formula & system & method & remark & result \\
\hline
loss of one H atom from adsorbed HCHO to the Cu(111) surface, leaving HCO* and H* & - & harmonic transition-state theory on rev-vdW-DF2 & this method missed its lab check on barriers & log10(k_f/s⁻¹) at 200 °C 6.8; log10(k_f/s⁻¹) at 300 °C 7.9; log10(k_f/s⁻¹) at 400 °C 8.7; log10 of the reverse rate constant in s⁻¹ at 300 °C, per site at unit coverages 8.8; log10 γ at 300 °C, γ = reaction probability per gas-surface collision -6.5 \\
the reaction BHOH* → BOH* + H* on Ru(0001) & - & harmonic transition-state theory on optB88-vdW//rev-vdW-DF2 & the same calculation in rev-vdW-DF2 missed its lab check on barriers; a bond is so stretched that an adsorbate may be little more than its pieces & log10(k_f/s⁻¹) at 200 °C 13.0; log10(k_f/s⁻¹) at 300 °C 13.1; log10(k_f/s⁻¹) at 400 °C 13.1 \\
the reaction TiBr2* → TiBr* + Br* on Al-terminated γ-TiAl(110) & - & harmonic transition-state theory on rev-vdW-DF2 & this method missed its lab check on barriers & log10(k_f/s⁻¹) at 200 °C 3.6; log10(k_f/s⁻¹) at 300 °C 5.2; log10(k_f/s⁻¹) at 400 °C 6.2; log10 of the reverse rate constant in s⁻¹ at 300 °C, per site at unit coverages 11.3 \\
reaction TiI₄* + SiCl₃* → TiI₃* + SiCl₃I* on the Si-terminated C54-TiSi₂(111) surface & - & harmonic transition-state theory on RPBE//rev-vdW-DF2 & close to its periodic image, so may depend on the cell's size; only an estimate, as no saddle converged; further bonds break past the saddle & log10 of the site-normalized forward rate constant in s⁻¹ at unit coverages, 200 °C 0.6; log10 of the site-normalized forward rate constant in s⁻¹ at unit coverages, 300 °C 2.6; log10 of the site-normalized forward rate constant in s⁻¹ at unit coverages, 400 °C 4.0; log10 of the reverse rate constant in s⁻¹ at 300 °C, per site at unit coverages 2.9 \\
MoOCl₄* → MoOCl₃* + Cl* on Mo(110) already carrying 10.7 × 10¹⁴ O adatoms/cm² & 1.12 nm² cell & harmonic transition-state theory on r2SCAN+rVV10//rev-vdW-DF2 & the same calculation in rev-vdW-DF2 missed its lab check on clean surfaces' barriers; the layer rearranges into a higher form than its reference, and a lower one may exist; a pose with a barely broken bond is lower; an adsorbed state may be short-lived; it may split as it lands; the layer has a lower arrangement that the search missed; the barrier may be far too high, as the path may not begin at the reactant's lowest pose; a lower path, on which other bonds change too, may exist; may be too fast, as any rise to the separated fragments isn't counted & log10(k_f/s⁻¹) at 200 °C 4.4; log10(k_f/s⁻¹) at 300 °C 5.8; log10(k_f/s⁻¹) at 400 °C 6.7 \\
bond scission of adsorbed SiH₃SiH that gives SiH₃* and SiH* on the Si-terminated (111) surface of CoSi₂ & - & harmonic transition-state theory on r2SCAN+rVV10//rev-vdW-DF2 & the same calculation in rev-vdW-DF2 missed its lab check on barriers; an earlier saddle may be higher & log10(k_f/s⁻¹) at 200 °C 9.6; log10(k_f/s⁻¹) at 300 °C 10.0; log10(k_f/s⁻¹) at 400 °C 10.3; log10 of the reverse rate constant in s⁻¹ at 300 °C, per site at unit coverages 2.6 \\
reaction Ir(EtCp)(chd)* → Ir(cyclo[C(CHCH3)CHCHCHCH])(chd)* + H* on Ir(111) precovered with 1.2 (EtCp) per nm² & 1.61 nm² cell, chd: 1,3-cyclohexadiene & harmonic transition-state theory on r2SCAN+rVV10//rev-vdW-DF2 & the same calculation in rev-vdW-DF2 missed its lab check on clean surfaces' barriers; may be too fast, as any rise to the separated fragments isn't counted & log10(k_f/s⁻¹) at 200 °C 5.8; log10(k_f/s⁻¹) at 300 °C 7.1; log10(k_f/s⁻¹) at 400 °C 8.0 \\
reaction CHCHCHCHC* + O* → CHCCHCHC* + OH* on the W(110) surface & - & harmonic transition-state theory on rev-vdW-DF2 & this method missed its lab check on barriers & log10 of the site-normalized forward rate constant in s⁻¹ at unit coverages, 200 °C -1.6; log10 of the site-normalized forward rate constant in s⁻¹ at unit coverages, 300 °C 0.9; log10 of the site-normalized forward rate constant in s⁻¹ at unit coverages, 400 °C 2.8; log10 of the reverse rate constant in s⁻¹ at 300 °C, per site at unit coverages 4.7 \\
the reaction Si2H6* → SiH3SiH2* + H* on Mo/Si-terminated tetragonal MoSi2(110) & - & harmonic transition-state theory on optB88-vdW//rev-vdW-DF2 & the same calculation in rev-vdW-DF2 missed its lab check on barriers; an adsorbate has partly split; it probably has a faster way to split & log10(k_f/s⁻¹) at 200 °C 5.2; log10(k_f/s⁻¹) at 300 °C 6.6; log10(k_f/s⁻¹) at 400 °C 7.6; log10 of the reverse rate constant in s⁻¹ at 300 °C, per site at unit coverages 3.8 \\
AlHF₂(ads) → AlHF(ads) + F(ads) on Al-terminated RuAl(100) & - & harmonic transition-state theory on rev-vdW-DF2 & this method missed its lab check on barriers & log10(k_f/s⁻¹) at 200 °C 3.4; log10(k_f/s⁻¹) at 300 °C 5.1; log10(k_f/s⁻¹) at 400 °C 6.2; log10 of the reverse rate constant in s⁻¹ at 300 °C, per site at unit coverages 8.6; log10 γ at 300 °C, γ = reaction probability per gas-surface collision 0.0 \\
the reaction Ti(N(CH3)2)2(NH2)Cl2* → Ti(N(CH3)2)2(NH2)Cl* + Cl* on N/Ti-terminated TiN(100) & - & harmonic transition-state theory on rev-vdW-DF2 & this method missed its lab check on barriers & log10(k_f/s⁻¹) at 200 °C 6.7; log10(k_f/s⁻¹) at 300 °C 7.7; log10(k_f/s⁻¹) at 400 °C 8.5; log10 of the reverse rate constant in s⁻¹ at 300 °C, per site at unit coverages 6.5 \\
scission of SiH₂F₂* into SiH₂F* and F* on Si-terminated MnP-type RhSi(011) (cell axes ordered b < a < c) & - & harmonic transition-state theory on optB88-vdW//rev-vdW-DF2 & the same calculation in rev-vdW-DF2 missed its lab check on barriers; further bonds break past the saddle & log10(k_f/s⁻¹) at 200 °C 9.1; log10(k_f/s⁻¹) at 300 °C 9.7; log10(k_f/s⁻¹) at 400 °C 10.1; log10 of the reverse rate constant in s⁻¹ at 300 °C, per site at unit coverages 2.2; log10 γ at 300 °C, γ = reaction probability per gas-surface collision -2.3 \\